TaSnPtS6 (Cm), sheet, 1 layer; r2SCAN; density of electronic states g(E) within roughly 0.2 eV on either side of the Fermi level: 0.390 states/eV per atom
D03 Fe₃Ge, (110) slab, 8.0 Å film; PBEsol+SOC; density of electronic states g(E) within roughly 0.2 eV on either side of the Fermi level: 0.986 states/eV per atom; highest spin magnetic moment among all atomic sites: 2.638 Bohr magnetons; magnitude of the largest atomic orbital magnetic moment: 0.071 Bohr magnetons
Nb5IrRh4 (P4/mmm), (101) surface, 11.2 Å film; r2SCAN+D3(BJ); density of electronic states g(E) within roughly 0.2 eV on either side of the Fermi level: 0.785 states/eV per atom
intermetallic Zr₃Ti₂Ag (No. 123); HSE06; density of electronic states g(E) within roughly 0.2 eV on either side of the Fermi level: 0.883 states/eV per atom
intermetallic RhCo₄Ga₅ (No. 123), (110) slab, 4.1 Å film; HSE06; density of electronic states g(E) within roughly 0.2 eV on either side of the Fermi level: 0.279 states/eV per atom; spin polarisation near the Fermi level: 0.06 %; highest spin magnetic moment among all atomic sites: 1.782 Bohr magnetons
cerium ruthenium phosphide (CeRu₂P₂) (No. 139), (100) slab, 8.0 Å film; r2SCAN; density of electronic states g(E) within roughly 0.2 eV on either side of the Fermi level: 0.956 states/eV per atom
intermetallic CaAgGa₄ (No. 12), (001) slab, 15.5 Å film; HSE06; density of electronic states g(E) within roughly 0.2 eV on either side of the Fermi level: 0.338 states/eV per atom
intermetallic CaCo₂Sn₂ (No. 139), (101) slab, 11.7 Å film; BEEF-vdW; density of electronic states g(E) within roughly 0.2 eV on either side of the Fermi level: 0.893 states/eV per atom
hafnium zirconium bismuth antimonide (HfZrBiSb), (11-20) film, about 10 Å thick; HSE03; density of electronic states g(E) within roughly 0.2 eV on either side of the Fermi level: 0.541 states/eV per atom
calcium gold silicide (CaAu₂Si₂), (100) film, about 11 Å thick, with Ni for the outermost Au; r2SCAN; density of electronic states g(E) within roughly 0.2 eV on either side of the Fermi level: 0.462 states/eV per atom
lanthanum cobalt nitride (La₆Co₂N) (No. 12), (010) slab, 7.7 Å film; PBEsol; density of electronic states g(E) within roughly 0.2 eV on either side of the Fermi level: 1.208 states/eV per atom
yttrium hafnium nitride (Y₂Hf₂N₃) (No. 12); r2SCAN; density of electronic states g(E) within roughly 0.2 eV on either side of the Fermi level: 0.310 states/eV per atom